rhombohedral Fe5V(PO4)6 in No. 146 was studied in r2SCAN+U, where its magnetic moment equals 0.1 μB per atom.